First-principles data

r²SCAN + Boltzmann transport with a constant mean free path predicts that HfCuGe2 in P4/nmm (r2SCAN structure) (remark: not checked against measurements) has a [ρ(B) − ρ(0)]/ρ(0) (orbital, B ⊥ J, mean of three axes, Bλ = 100 T nm) of 2.0 %, a [ρ(B) − ρ(0)]/ρ(0) (orbital, B ⊥ J, mean of three axes, Bλ = 1000 T nm) of 56 %, an orbital LMR at B × MFP = 100 T nm (mean of three axes) of 1.3 % and an orbital LMR at B × MFP = 1000 T nm (mean of three axes) of 30 %.

PBEsol + Boltzmann transport with a constant mean free path predicts that Pd3Pb2Se2 in R-3m (geometry optimized at the r²SCAN level) (remark: not checked against measurements) has a [ρ(B) − ρ(0)]/ρ(0) (orbital, B ⊥ J, mean of three axes, Bλ = 100 T nm) of 2.8 %, a [ρ(B) − ρ(0)]/ρ(0) (orbital, B ⊥ J, mean of three axes, Bλ = 1000 T nm) of 85 %, an orbital LMR at B × MFP = 100 T nm (mean of three axes) of 1.5 % and an orbital LMR at B × MFP = 1000 T nm (mean of three axes) of 27 %.

r²SCAN + Boltzmann transport with a constant mean free path predicts that Rb2SbBr6 in Fm-3m (geometry optimized at the r²SCAN level) (remark: not checked against measurements; without dispersion, so weakly bound layers or chains may lie too far apart) has a [ρ(B) − ρ(0)]/ρ(0) (orbital, B ⊥ J, mean of three axes, Bλ = 100 T nm) of 0.23 %, a [ρ(B) − ρ(0)]/ρ(0) (orbital, B ⊥ J, mean of three axes, Bλ = 1000 T nm) of 15 %, an orbital LMR at B × MFP = 100 T nm (mean of three axes) of 0.40 % and an orbital LMR at B × MFP = 1000 T nm (mean of three axes) of 19 %.

r²SCAN + Boltzmann transport with a constant mean free path predicts that NbNiP in Pnma (r2SCAN-relaxed structure, b < a < c) (remark: not checked against measurements) has a [ρ(B) − ρ(0)]/ρ(0) (orbital, B ⊥ J, mean of three axes, Bλ = 100 T nm) of 6.9 %, a [ρ(B) − ρ(0)]/ρ(0) (orbital, B ⊥ J, mean of three axes, Bλ = 1000 T nm) of 190 %, an orbital LMR at B × MFP = 100 T nm (mean of three axes) of 3.8 % and an orbital LMR at B × MFP = 1000 T nm (mean of three axes) of 42 %.

r²SCAN + Boltzmann transport with a constant mean free path predicts that CsCl-type YAl (geometry optimized at the r²SCAN level) (remark: not checked against measurements) has a [ρ(B) − ρ(0)]/ρ(0) (orbital, B ⊥ J, mean of three axes, Bλ = 100 T nm) of 0.66 %, a [ρ(B) − ρ(0)]/ρ(0) (orbital, B ⊥ J, mean of three axes, Bλ = 1000 T nm) of 39 %, an orbital LMR at B × MFP = 100 T nm (mean of three axes) of 0.070 % and an orbital LMR at B × MFP = 1000 T nm (mean of three axes) of 1.1 %.

r²SCAN + Boltzmann transport with a constant mean free path gives Ti2AlN in P63/mmc (r2SCAN structure) (remark: not checked against measurements) a [ρ(B) − ρ(0)]/ρ(0) (orbital, B ⊥ J, mean of three axes, Bλ = 100 T nm) of 1.0 %, a [ρ(B) − ρ(0)]/ρ(0) (orbital, B ⊥ J, mean of three axes, Bλ = 1000 T nm) of 33 %, an orbital LMR at B × MFP = 100 T nm (mean of three axes) of 0.41 % and an orbital LMR at B × MFP = 1000 T nm (mean of three axes) of 11 %.

r²SCAN+SOC + Boltzmann transport with a constant mean free path gives Sc2Pt in Pnma (r2SCAN structure, axes b < a < c) (remark: not checked against measurements) a [ρ(B) − ρ(0)]/ρ(0) (orbital, B ⊥ J, mean of three axes, Bλ = 100 T nm) of 2.2 %, a [ρ(B) − ρ(0)]/ρ(0) (orbital, B ⊥ J, mean of three axes, Bλ = 1000 T nm) of 61 %, an orbital LMR at B × MFP = 100 T nm (mean of three axes) of 0.65 % and an orbital LMR at B × MFP = 1000 T nm (mean of three axes) of 13 %.

r²SCAN+SOC + Boltzmann transport with a constant mean free path gives CoIn3 in P4_2/mnm (geometry optimized at the r²SCAN level) (remark: not checked against measurements) a [ρ(B) − ρ(0)]/ρ(0) (orbital, B ⊥ J, mean of three axes, Bλ = 100 T nm) of 2.7 %, a [ρ(B) − ρ(0)]/ρ(0) (orbital, B ⊥ J, mean of three axes, Bλ = 1000 T nm) of 85 %, an orbital LMR at B × MFP = 100 T nm (mean of three axes) of 1.8 % and an orbital LMR at B × MFP = 1000 T nm (mean of three axes) of 38 %.

LAK + Boltzmann transport with a constant mean free path gives LaPt2Si2 in P4/nmm (r2SCAN structure) (remark: not checked against measurements) a [ρ(B) − ρ(0)]/ρ(0) (orbital, B ⊥ J, mean of three axes, Bλ = 100 T nm) of 2.5 %, a [ρ(B) − ρ(0)]/ρ(0) (orbital, B ⊥ J, mean of three axes, Bλ = 1000 T nm) of 60 %, an orbital LMR at B × MFP = 100 T nm (mean of three axes) of 0.98 % and an orbital LMR at B × MFP = 1000 T nm (mean of three axes) of 17 %.

LAK + Boltzmann transport with a constant mean free path gives NaAg2 in Fd-3m (r2SCAN structure) (remark: not checked against measurements) a [ρ(B) − ρ(0)]/ρ(0) (orbital, B ⊥ J, mean of three axes, Bλ = 100 T nm) of 1.2 %, a [ρ(B) − ρ(0)]/ρ(0) (orbital, B ⊥ J, mean of three axes, Bλ = 1000 T nm) of 35 %, an orbital LMR at B × MFP = 100 T nm (mean of three axes) of 0.40 % and an orbital LMR at B × MFP = 1000 T nm (mean of three axes) of 21 %.

LAK + Boltzmann transport with a constant mean free path predicts that SrPtSi in P2_13 (geometry optimized at the r²SCAN level) (remark: not checked against measurements) has a [ρ(B) − ρ(0)]/ρ(0) (orbital, B ⊥ J, mean of three axes, Bλ = 100 T nm) of 0.99 %, a [ρ(B) − ρ(0)]/ρ(0) (orbital, B ⊥ J, mean of three axes, Bλ = 1000 T nm) of 44 %, an orbital LMR at B × MFP = 100 T nm (mean of three axes) of 0.49 % and an orbital LMR at B × MFP = 1000 T nm (mean of three axes) of 11 %.

r²SCAN+SOC + Boltzmann transport with a constant mean free path predicts that Ca2Ni12As7 in P-6 (geometry optimized at the r²SCAN level) (remark: not checked against measurements) has a [ρ(B) − ρ(0)]/ρ(0) (orbital, B ⊥ J, mean of three axes, Bλ = 100 T nm) of 2.7 %, a [ρ(B) − ρ(0)]/ρ(0) (orbital, B ⊥ J, mean of three axes, Bλ = 1000 T nm) of 78 %, an orbital LMR at B × MFP = 100 T nm (mean of three axes) of 1.5 % and an orbital LMR at B × MFP = 1000 T nm (mean of three axes) of 30 %.

LAK + Boltzmann transport with a constant mean free path predicts that Mg4Rh7As6 in Im-3m (r2SCAN structure) (remark: not checked against measurements) has a [ρ(B) − ρ(0)]/ρ(0) (orbital, B ⊥ J, mean of three axes, Bλ = 100 T nm) of 2.5 %, a [ρ(B) − ρ(0)]/ρ(0) (orbital, B ⊥ J, mean of three axes, Bλ = 1000 T nm) of 48 %, an orbital LMR at B × MFP = 100 T nm (mean of three axes) of 1.0 % and an orbital LMR at B × MFP = 1000 T nm (mean of three axes) of 19 %.

PBEsol + Boltzmann transport with a constant mean free path predicts that LiMo6S8 in R-3 (geometry optimized at the r²SCAN level) (remark: not checked against measurements) has a [ρ(B) − ρ(0)]/ρ(0) (orbital, B ⊥ J, mean of three axes, Bλ = 100 T nm) of 2.4 %, a [ρ(B) − ρ(0)]/ρ(0) (orbital, B ⊥ J, mean of three axes, Bλ = 1000 T nm) of 52 %, an orbital LMR at B × MFP = 100 T nm (mean of three axes) of 1.6 % and an orbital LMR at B × MFP = 1000 T nm (mean of three axes) of 32 %.

LAK + Boltzmann transport with a constant mean free path predicts that PdAsSe in P2_13 (geometry optimized at the r²SCAN level) (remark: not checked against measurements) has a [ρ(B) − ρ(0)]/ρ(0) (orbital, B ⊥ J, mean of three axes, Bλ = 100 T nm) of 1.7 %, a [ρ(B) − ρ(0)]/ρ(0) (orbital, B ⊥ J, mean of three axes, Bλ = 1000 T nm) of 47 %, an orbital LMR at B × MFP = 100 T nm (mean of three axes) of 0.62 % and an orbital LMR at B × MFP = 1000 T nm (mean of three axes) of 15 %.

r²SCAN+SOC + Boltzmann transport with a constant mean free path predicts that Ni3Sn-type Mg0.75Cd0.25 (geometry optimized at the r²SCAN level) (remark: not checked against measurements) has a [ρ(B) − ρ(0)]/ρ(0) (orbital, B ⊥ J, mean of three axes, Bλ = 100 T nm) of 5.5 %, a [ρ(B) − ρ(0)]/ρ(0) (orbital, B ⊥ J, mean of three axes, Bλ = 1000 T nm) of 110 %, an orbital LMR at B × MFP = 100 T nm (mean of three axes) of 2.7 % and an orbital LMR at B × MFP = 1000 T nm (mean of three axes) of 37 %.